Simulation summary

rev-vdW-DF2 gives Se on the S site (Se_S) (site 1 of 4) in Ta2Cu3Tl3S8 in P1, triclinic (1 in 16) (remark: doubtful: it includes the strain energy of another functional's geometry) a substitution energy of 0.4 eV.
N12 gives a neutral In vacancy defect (v_In) (site 1 of 6) in In6P4AsSb in P3m1, trigonal (36-atom cell) (remark: doubtful: the moment doesn't fit the electron count, so bands are partly filled on this k-mesh) a net spin moment of the cell of 1.453 μB and a largest spin moment on one atom of 0.185 μB.
HSE06 hybrid DFT predicts that a (0001) slab of BiSn3Au3 in R-3, rhombohedral (12.1 Å film) has a computed band gap of 0.0 eV.
HSE06 hybrid DFT predicts that Zn on the Ni site (Zn_Ni) in Ni2UP2 in I4/mmm, tetragonal (1 in 10) has a density of states within about 0.4 eV of the Fermi level of 0.401 states/eV per atom, a spin polarisation near the Fermi level of 1.67 %, a net spin moment of the cell of 12.74 μB and a largest spin moment on one atom of 1.992 μB.